Calculated properties

* 2H-WSe2 (P63/mmc) with 6.25% of the Se atoms replaced by Br (2.0×10²¹ cm⁻³), bulk layered crystal, periodic array of neutral dopants, at the undoped r2SCAN+rVV10 lattice, no spin-orbit coupling: TASK on r²SCAN+rVV10 geometries (remark: not checked against measurements; the band is ill-defined at some k-points; the mass is rough, as the band is strongly mixed) band velocity relative to the undoped band's (corrected for the array's band folding, at the Fermi surface) 0.83
* Zr-substituted cubic SrTiO3 (Pm-3m) ([Zr] = 6.2×10²⁰ cm⁻³, 3.7% of Ti sites), periodic array of neutral dopants, at the undoped r2SCAN lattice, no spin-orbit coupling: LAK on r²SCAN geometries (remark: not checked against measurements; forms that distort the whole host were lower) band velocity relative to the undoped band's (corrected for the array's band folding, conduction band, at the level that one electron per dopant would reach) 1.01, spectral weight kept by the unfolded band (conduction band, at the level that one electron per dopant would reach) 83 %, share of the band on Zr (conduction band, at the level that one electron per dopant would reach) 0.2 %, share of the band on the replaced atom before doping (conduction band, at the level that one electron per dopant would reach) 3.6 %
* In2O3 (Ia-3) with Se on 4.17% of the O sites (1.9×10²¹ cm⁻³), periodic array of neutral dopants, at the undoped r2SCAN lattice, no spin-orbit coupling: r²SCAN (remark: not checked against measurements) band velocity relative to the undoped band's (corrected for the array's band folding, conduction band, at the level that one electron per dopant would reach) 0.99, spectral weight kept by the unfolded band (conduction band, at the level that one electron per dopant would reach) 92 %, share of the band on Se (conduction band, at the level that one electron per dopant would reach) 3.2 %, share of the band on the replaced atom before doping (conduction band, at the level that one electron per dopant would reach) 1.9 %
* 2H-WSe2 (P63/mmc) substitutionally doped with sulfur to 3.2×10²⁰ cm⁻³ (1% of the selenium sites), bulk layered crystal, periodic array of neutral dopants, at the undoped r2SCAN+rVV10 lattice, no spin-orbit coupling: r²SCAN on r²SCAN+rVV10 geometries (remark: not checked against measurements) band velocity relative to the undoped band's (corrected for the array's band folding, conduction band, at the level that one electron per dopant would reach) 0.99, spectral weight kept by the unfolded band (conduction band, at the level that one electron per dopant would reach) 100 %, share of the band on S (conduction band, at the level that one electron per dopant would reach) 0.3 %, share of the band on the replaced atom before doping (conduction band, at the level that one electron per dopant would reach) 0.3 %